First-principles data

MgBeGeTe4 [I-4, No. 82] by PET-MAD-S 1.6 (machine-learned potential) → average volume per atom 30.4 A^3/atom
Mo2RuIr5Al4 [I4/mmm], +1.6% uniaxial strain along [100], other dimensions held by DFT (r2SCAN) → average nearest-neighbor distance 2.594 Å, minimum first-shell distance around Al 2.543 Å, longest Al–neighbour distance in the first coordination sphere 3.033 Å
Li3RbCsI5 [Cm, No. 8] by PET-MAD-S 1.6 (machine-learned potential) → average volume per atom 37.6 A^3/atom
PbCuRhTi [F-43m, No. 216] by hybrid DFT (HSE06) → average volume per atom 16.0 A^3/atom
AgNaF4 [I4/mcm, No. 140] by DFT (PBEsol) → total (electronic + ionic) dielectric constant 5.6
VRbCl3 [P6_3/mmc, No. 194], in the CsVCl3 lattice by hybrid DFT (HSE06) → theoretical E_g 3.25 eV
MoYO3 [Pnma, No. 62], +2.4% strain along the [001] axis, no transverse cell relaxation by DFT (PBEsol) (remark: not the ground state) → near-Fermi-level density of states (DOS, window half-width ≈ 0.4 eV) 0.512 states/eV per atom, spin polarisation in the vicinity of the Fermi level 26.52 %, maximum site-projected spin moment 0.477 μ_B
TaVC [P2_1/m, No. 11] by DFT (PBEsol) → isotropic aggregate V_P 6.063 km s⁻¹, shear sound speed (polycrystalline) 3.333 km s⁻¹, Debye temperature from elastic constants 479.9 K